Computed values

added Na atom in a-Al$_{2}$SiO$_{5}$, q = +1, E$_{F}$ = E$_{g}$/2 above the VBM, average of the lowest-energy sites of all cells; r²SCAN (remark: not checked against measurements; a learned potential made the glass); formation energy with μ_Na = E(bulk Na): -2.38 eV; solution energy (atomic Na reference): -3.45 eV
phosphosilicate glass with one P to eight Si (modelled as Si32P4O74), one NH3 molecule, at one cell's lowest site, centred 2.05 Å from the nearest atom of the undisturbed glass, closest contact N to Si 1.99 Å; PBE0-D3(BJ) on r2SCAN+rVV10 geometries (remark: not checked against measurements; the glass is a bond-switching model); energy of solution from the gas phase (negative if energetically favourable): -0.73 eV
Os (space group No. 194), $\mathrm{W_{Os}}$; PBEsol on r2SCAN geometries (remark: not checked against measurements); heat of solution of W from bulk tungsten: -0.32 eV
a-HfAl$_{2}$O$_{5}$, one He atom, lowest-energy solute site in one amorphous cell, centred 2.37 Å from the nearest atom of the solute-free host, minimum solute–host separation r(He–O) = 2.41 Å; r2SCAN on r2SCAN+rVV10 geometries (remark: not checked against measurements; a learned potential made the glass); energy of solution from the gas phase (negative if energetically favourable): 0.33 eV
Al$_{3}$Sc (space group No. 221), V_Al–F complex, F neighboring 1 Al and 2 Sc, vacancy creation included, reference states: F$_{2}$(g) for added F, elemental aluminum for removed Al; PBEsol on rescaled r2SCAN geometries (remark: not checked against measurements); E$_{sol}$ (no ZPE): -1.48 eV; ΔE$_{sol}$ (with r2SCAN ZPE correction): -1.47 eV
TiB$_{2}$ (space group No. 191), $\mathrm{Co_{B}}$; r²SCAN (remark: not checked against measurements; may not be converged with the cell's size); dissolution energy of Co with elemental bulk Co and B as reference states: 3.89 eV
amorphous sp²-bonded BN, one Kr atom, at one cell's lowest site, centred 3.07 Å from the nearest atom of the undisturbed glass, closest contact Kr to B 3.14 Å; rev-vdW-DF2 on r2SCAN+rVV10 geometries (remark: not checked against measurements; the glass is a bond-switching model); energy of solution from the gas phase (negative if energetically favourable): -0.26 eV
an extra Li atom in amorphous sp²-bonded BN, charge +1, Fermi level at mid-gap, mean over cells' lowest sites; r²SCAN (remark: not checked against measurements; the glass is a bond-switching model; the glass settled further in some cells); formation energy with μ_Li = E(bulk Li): -1.66 eV; solution energy (atomic Li reference): -3.24 eV
cadmium interstitial in hydrogenated SiCN glass, 39 at.% hydrogen, q = +2, E$_{F}$ = E$_{g}$/2 above the VBM, average of the lowest-energy sites of all cells; DD-PBE0 on r2SCAN geometries (remark: not checked against measurements; the glass is a bond-switching model; the glass settled further in some cells); solution energy (atomic Cd reference): 2.32 eV
a-Si$_{4}$O$_{5}$N$_{2}$, one Cl2 molecule, lowest-energy solute site in one amorphous cell, centred 2.72 Å from the nearest atom of the solute-free host, minimum solute–host separation r(Cl–O) = 2.82 Å; rev-vdW-DF2 on r2SCAN+rVV10 geometries (remark: not checked against measurements; a learned potential made the glass; for the intact gas, which may also react with the glass); energy of solution from the gas phase (negative if energetically favourable): 0.21 eV
MoSi2 (space group I4/mmm), interstitial Li; optB86b-vdW on r2SCAN geometries (remark: not checked against measurements; may not be converged with the cell's size); heat of solution of Li from bulk lithium: 3.19 eV
RuAl (space group No. 221), $\mathrm{Ni_{Ru}}$; r²SCAN (remark: not checked against measurements); dissolution energy of Ni with elemental bulk Ni and Ru as reference states: -0.27 eV
organosilicate glass (SiCOH) with CH2 as a quarter of its bridges (modelled as Si32C16O48H32), one HCl molecule, at one cell's lowest site, centred 2.56 Å from the nearest atom of the undisturbed glass, closest contact H to O 1.74 Å; r2SCAN+rVV10 (remark: not checked against measurements; the glass is a bond-switching model); energy of solution from the gas phase (negative if energetically favourable): -0.48 eV; zero-point vibrational energy (ZPVE) correction to the solution energy: 0.05 eV
WC (space group No. 187), $\mathrm{Co_{C}}$; r²SCAN (remark: not checked against measurements); solution energy of Co relative to bulk Co and diamond: 6.06 eV
an extra Nb atom in amorphous WN, relaxed from the largest voids, mean over sites; r²SCAN (remark: not checked against measurements; a learned potential made the glass); formation energy with μ_Nb = E(bulk Nb): -0.92 eV
amorphous Si$_{36}$N$_{22}$C$_{28}$H$_{54}$ (SiCN:H, [H] = 39 at.%), one HF molecule, lowest-energy solute site in one amorphous cell, centred 2.25 Å from the nearest atom of the solute-free host, minimum solute–host separation r(H–N) = 1.53 Å; r2SCAN+rVV10 (remark: not checked against measurements; the glass is a bond-switching model; for the intact gas, which may also react with the glass); energy of solution from the gas phase (negative if energetically favourable): -0.82 eV; zero-point vibrational energy (ZPVE) correction to the solution energy: 0.06 eV